Q: What does B3LYP give for Zn$_{8}$Be$_{8}$Ge$_{15}$RuN$_{32}$ (P$\bar{4}$)?
A: The calculated energy gap including spin-orbit interaction is 2.44 eV, the density ρ is 5.50 g/cm3 and the decomposition energy ΔE$_{d}$ (compound minus competing phases) is 80 meV atom⁻¹.

Q: What does HSE06+D3 give for Au$_{4}$InSb$_{4}$P$_{8}$F$_{47}$ (P1)?
A: The volume is 17 Å³ per atom.